First-principles data

[r2SCAN] low-density amorphous InGaZnO₄ (5.53 g/cm³), O atom (bonded to 1 In, 1 Ga and 2 Zn; 3.10 Å from the defect) at interstitial H (charge -1; as a hydroxyl; nearest metals Ga at 2.4 Å, Zn at 2.5 Å, In at 3.1 Å, Ga at 3.4 Å and Zn at 3.6 Å) (remark: not checked against measurements; a learned potential made the glass; metals trap two of the electrons, and in HSE06 such forms are almost never as stable as charge +1; includes a lasting rearrangement of the glass; without the cell's charged background, about 0.2 eV higher per unit of positive charge; with the core hole its sign may differ): initial-state O 1s core-level shift (CLS) from the mean O binding energy in the defect-free film = 0.09 eV, change in the atom's initial-state O 1s binding energy on introducing the defect = -0.41 eV